DFT results

With DFT (r2SCAN), we obtain for a Ga atom (neighbours O at 1.79, 1.83 and 1.88 Å; H at 1.57 Å; nearest metal Ga at 3.00 Å; 1.57 Å from the defect) at interstitial H (charge -1; as H on metal; nearest metals Ga at 1.6 Å, In at 2.3 Å, Zn at 2.7 Å, Ga at 3.0 Å and Ga at 3.0 Å) in reduced-density amorphous InGaZnO4 (ρ = 4.75 g cm⁻³) (remark: not checked against measurements; a learned potential made the glass; usually not the lowest form at this charge; includes a lasting rearrangement of the glass; without the cell's charged background, about 0.2 eV higher per unit of positive charge; with the core hole its sign may differ) a Ga 1s XPS binding energy shift (initial-state approximation) referenced to the mean of all Ga sites in the defect-free film of -0.30 eV and an initial-state ΔBE(Ga 1s) vs. the same atom without the defect of -0.30 eV.

With DFT (r2SCAN), we obtain for a Ga atom (bonded to 4 O; 3.87 Å from the defect) (the lower in shift of 2 such) at an O vacancy holding one H (charge -1; as H on metal; the missing O was bonded to 3 Ga; nearest metals Ga at 1.6 Å, Ga at 1.8 Å, Ga at 2.1 Å, Ga at 3.4 Å and Ga at 3.4 Å) in amorphous Ga-Zn oxide (Ga:Zn = 5:1) (remark: not checked against measurements; a learned potential made the glass; metals trap two of the electrons, and in HSE06 such forms are almost never as stable as charge +1; without the cell's charged background, about 0.2 eV higher per unit of positive charge; with the core hole its sign may differ) a Ga 1s XPS binding energy shift (initial-state approximation) referenced to the mean of all Ga sites in the defect-free film of -0.83 eV and an initial-state ΔBE(Ga 1s) vs. the same atom without the defect of 0.01 eV.

Calculations on a Ga atom (bonded to 5 O; 4.00 Å from the defect) at interstitial H (charge -1; as a hydroxyl; nearest metals Zn at 2.3 Å, Ga at 2.3 Å, Zn at 2.6 Å, Zn at 2.7 Å and In at 2.7 Å) in non-crystalline In–Ga–Zn oxide with [In]:[Ga]:[Zn] = 4:2:3 with DFT (r2SCAN) (remark: not checked against measurements; a learned potential made the glass; metals trap two of the electrons, and in HSE06 such forms are almost never as stable as charge +1; without the cell's charged background, about 0.2 eV higher per unit of positive charge; with the core hole its sign may differ) yield a Ga 1s XPS binding energy shift (initial-state approximation) referenced to the mean of all Ga sites in the defect-free film of -0.20 eV and an initial-state ΔBE(Ga 1s) vs. the same atom without the defect of 0.05 eV.

With DFT (r2SCAN), we obtain for a Ga atom (bonded to 5 O; 2.63 Å from the defect) at interstitial H (charge +1; as a hydroxyl; nearest metals Zn at 2.4 Å, Zn at 2.5 Å, In at 2.6 Å, Ga at 2.6 Å and In at 2.7 Å) in non-crystalline In–Ga–Zn oxide with [In]:[Ga]:[Zn] = 1:3:2 (remark: not checked against measurements; a learned potential made the glass; without the cell's charged background, about 0.2 eV higher per unit of positive charge; with the core hole its sign may differ) a Ga 1s XPS binding energy shift (initial-state approximation) referenced to the mean of all Ga sites in the defect-free film of -0.57 eV and an initial-state ΔBE(Ga 1s) vs. the same atom without the defect of 0.02 eV.

Calculations on a Ga atom (bonded to 4 O; 3.03 Å from the defect) at interstitial H (charge -1; as H on metal; nearest metals Zn at 1.8 Å, In at 1.9 Å, Zn at 2.8 Å, Ga at 3.0 Å and Zn at 3.2 Å) in non-crystalline In–Ga–Zn oxide with [In]:[Ga]:[Zn] = 1:2:1 with DFT (r2SCAN) (remark: not checked against measurements; a learned potential made the glass; usually not the lowest form at this charge; includes a lasting rearrangement of the glass; without the cell's charged background, about 0.2 eV higher per unit of positive charge; with the core hole its sign may differ) yield a Ga 1s XPS binding energy shift (initial-state approximation) referenced to the mean of all Ga sites in the defect-free film of 0.28 eV and an initial-state ΔBE(Ga 1s) vs. the same atom without the defect of 0.09 eV.

Calculations on a Ga atom (bonded to 4 O; 3.57 Å from the defect) at an O vacancy holding one H (charge -1; as H on metal; the missing O was bonded to 2 Ga and 1 Zn; nearest metals In at 1.8 Å, Zn at 2.1 Å, Ga at 2.7 Å, In at 3.0 Å and Ga at 3.1 Å) in non-crystalline In–Ga–Zn oxide with [In]:[Ga]:[Zn] = 1:1:2 with DFT (r2SCAN) (remark: not checked against measurements; a learned potential made the glass; it may ionize in a larger cell; metals trap two of the electrons, and in HSE06 such forms are almost never as stable as charge +1; without the cell's charged background, about 0.2 eV higher per unit of positive charge; with the core hole its sign may differ) yield a Ga 1s XPS binding energy shift (initial-state approximation) referenced to the mean of all Ga sites in the defect-free film of 0.11 eV and an initial-state ΔBE(Ga 1s) vs. the same atom without the defect of 0.08 eV.

With DFT (r2SCAN), we obtain for a Ga atom (with a share of the trapped electrons; neighbours O at 1.95, 1.97 and 1.98 Å; nearest metal Ga at 2.46 Å; 2.45 Å from the defect) at an O vacancy holding one H (charge -1; as H on metal; the missing O was bonded to 3 Ga; nearest metals Ga at 1.7 Å, Ga at 1.8 Å, Ga at 2.5 Å, Ga at 3.0 Å and Ga at 3.7 Å) in amorphous Ga2O3 (remark: not checked against measurements; a learned potential made the glass; metals trap two of the electrons, and in HSE06 such forms are almost never as stable as charge +1; without the cell's charged background, about 0.2 eV higher per unit of positive charge; with the core hole its sign may differ) a Ga 1s XPS binding energy shift (initial-state approximation) referenced to the mean of all Ga sites in the defect-free film of 0.32 eV and an initial-state ΔBE(Ga 1s) vs. the same atom without the defect of -0.07 eV.

With DFT (r2SCAN), we obtain for a Ga atom (bonded to 4 O; 3.63 Å from the defect) at an O vacancy (charge +2; the missing O was bonded to 2 In and 2 Ga; nearest metals In at 2.1 Å, Ga at 2.4 Å, Ga at 2.5 Å, In at 2.5 Å and Ga at 3.6 Å) in a-In-Ga-O (cation ratio In:Ga = 1:2) (remark: not checked against measurements; a learned potential made the glass; without the cell's charged background, about 0.2 eV higher per unit of positive charge; with the core hole its sign may differ) a Ga 1s XPS binding energy shift (initial-state approximation) referenced to the mean of all Ga sites in the defect-free film of -0.36 eV and an initial-state ΔBE(Ga 1s) vs. the same atom without the defect of 0.07 eV.

Calculations on a Ga atom (bonded to 5 O; to 4 O without the defect; 3.91 Å from the defect) at an O vacancy (charge 0; the missing O was bonded to 3 Ga; nearest metals Ga at 1.4 Å, Ga at 1.6 Å, Ga at 2.1 Å, Ga at 2.8 Å and Ga at 3.4 Å) in amorphous In-Ga-Zn oxide (In:Ga:Zn = 1:4:1) with DFT (r2SCAN) (remark: not checked against measurements; a learned potential made the glass; with the core hole its sign may differ) yield a Ga 1s XPS binding energy shift (initial-state approximation) referenced to the mean of all Ga sites in the defect-free film of 0.11 eV and an initial-state ΔBE(Ga 1s) vs. the same atom without the defect of 0.21 eV.

Calculations on a Ga atom (bonded to 4 O; 3.64 Å from the defect) at an O vacancy holding one H (charge -1; as H on metal; the missing O was bonded to 3 In; nearest metals In at 2.1 Å, In at 2.1 Å, In at 3.1 Å, In at 3.6 Å and Ga at 3.7 Å) in amorphous In-Ga-Zn oxide (In:Ga:Zn = 10:1:1) with DFT (r2SCAN) (remark: not checked against measurements; a learned potential made the glass; it may ionize in a larger cell; metals trap two of the electrons, and in HSE06 such forms are almost never as stable as charge +1; includes a lasting rearrangement of the glass; without the cell's charged background, about 0.2 eV higher per unit of positive charge; with the core hole its sign may differ) yield a Ga 1s XPS binding energy shift (initial-state approximation) referenced to the mean of all Ga sites in the defect-free film of 0.18 eV and an initial-state ΔBE(Ga 1s) vs. the same atom without the defect of -0.13 eV.

Calculations on a Ga atom (neighbours O at 1.85, 1.86, 1.88 and 1.90 Å; nearest metal Ga at 2.77 Å; 3.15 Å from the defect) at an O vacancy (charge +2; the missing O was bonded to 3 Ga; nearest metals Ga at 2.1 Å, Ga at 2.6 Å, Ga at 2.7 Å, Ga at 3.1 Å and Ga at 3.4 Å) in a-In-Ga-O (cation ratio In:Ga = 1:5) with DFT (r2SCAN) (remark: not checked against measurements; a learned potential made the glass; includes a lasting rearrangement of the glass; without the cell's charged background, about 0.2 eV higher per unit of positive charge; with the core hole its sign may differ) yield a Ga 1s XPS binding energy shift (initial-state approximation) referenced to the mean of all Ga sites in the defect-free film of 0.56 eV and an initial-state ΔBE(Ga 1s) vs. the same atom without the defect of 0.29 eV.

With DFT (r2SCAN), we obtain for a Ga atom (bonded to 5 O; to 4 O without the defect; 3.61 Å from the defect) at interstitial H (charge -1; as H on metal; nearest metals In at 1.7 Å, In at 2.0 Å, Ga at 3.2 Å, Ga at 3.5 Å and In at 3.5 Å) in amorphous In-Ga oxide (In:Ga = 1:1) (remark: not checked against measurements; a learned potential made the glass; usually not the lowest form at this charge; includes a lasting rearrangement of the glass; without the cell's charged background, about 0.2 eV higher per unit of positive charge; with the core hole its sign may differ) a Ga 1s XPS binding energy shift (initial-state approximation) referenced to the mean of all Ga sites in the defect-free film of 0.14 eV and an initial-state ΔBE(Ga 1s) vs. the same atom without the defect of -0.32 eV.

With DFT (r2SCAN), we obtain for a Ga atom (bonded to 4 O; 3.81 Å from the defect) at an O vacancy holding one H (charge -1; as H on metal; the missing O was bonded to 4 In; nearest metals In at 1.9 Å, In at 2.0 Å, In at 2.3 Å, In at 2.3 Å and Ga at 3.5 Å) in amorphous In-Ga-Zn oxide (In:Ga:Zn = 3:1:2) (remark: not checked against measurements; a learned potential made the glass; metals trap two of the electrons, and in HSE06 such forms are almost never as stable as charge +1; without the cell's charged background, about 0.2 eV higher per unit of positive charge; with the core hole its sign may differ) a Ga 1s XPS binding energy shift (initial-state approximation) referenced to the mean of all Ga sites in the defect-free film of 0.18 eV and an initial-state ΔBE(Ga 1s) vs. the same atom without the defect of -0.08 eV.

With DFT (r2SCAN), we obtain for a Ga atom (bonded to 4 O; 3.17 Å from the defect) at an O vacancy holding two H (charge +2; as one H on metal and a hydroxyl; the missing O was bonded to 2 Ga and 1 Zn; nearest metals Ga at 1.8 Å, Zn at 1.9 Å, Ga at 2.0 Å, Ga at 3.2 Å and Ga at 3.4 Å) in non-crystalline In–Ga–Zn oxide with [In]:[Ga]:[Zn] = 1:1:4 (remark: not checked against measurements; a learned potential made the glass; without the cell's charged background, about 0.2 eV higher per unit of positive charge; with the core hole its sign may differ) a Ga 1s XPS binding energy shift (initial-state approximation) referenced to the mean of all Ga sites in the defect-free film of 0.12 eV and an initial-state ΔBE(Ga 1s) vs. the same atom without the defect of 0.31 eV.

With DFT (r2SCAN), we obtain for a Ga atom (bonded to 4 O; 3.74 Å from the defect) at an O vacancy (charge 0; the missing O was bonded to 2 In and 2 Zn; nearest metals Zn at 1.6 Å, Zn at 1.9 Å, In at 2.1 Å, In at 2.5 Å and Ga at 3.4 Å) in non-crystalline In–Ga–Zn oxide with [In]:[Ga]:[Zn] = 2:1:1 (remark: not checked against measurements; a learned potential made the glass; with the core hole its sign may differ) a Ga 1s XPS binding energy shift (initial-state approximation) referenced to the mean of all Ga sites in the defect-free film of 0.16 eV and an initial-state ΔBE(Ga 1s) vs. the same atom without the defect of 0.05 eV.

Calculations on a Ga atom (bonded to 4 O; 3.52 Å from the defect) at interstitial H (charge -1; as H on metal; nearest metals Ga at 1.5 Å, Zn at 2.2 Å, Zn at 2.3 Å, Zn at 2.9 Å and Zn at 3.4 Å) in a-Ga-Zn-O (cation ratio Ga:Zn = 1:2) with DFT (r2SCAN) (remark: not checked against measurements; a learned potential made the glass; usually not the lowest form at this charge; without the cell's charged background, about 0.2 eV higher per unit of positive charge; with the core hole its sign may differ) yield a Ga 1s XPS binding energy shift (initial-state approximation) referenced to the mean of all Ga sites in the defect-free film of 0.37 eV and an initial-state ΔBE(Ga 1s) vs. the same atom without the defect of 0.14 eV.